| Crystal | Method | Remark | Thermochemical threshold energy at 0 K [eV] |
|---|---|---|---|
| gas-phase dissociative electron attachment e⁻ + Sn(OtBu) → Sn⁻ + OtBu | ωB97M-V//ωB97X-D3(BJ) | not checked against measurements | 2.10 |